With WC, we obtain for ordered Hf₀.₇₅Zr₀.₂₅O₂ in R-3m (P = 15 GPa) an electron band mass of 0.96 m_0. Calculations on CH₄N₂Se in Pmc2₁ with PET-OMat-S+D3(BJ) (machine-learned potential) yield a V/N of 12 Å3/atom.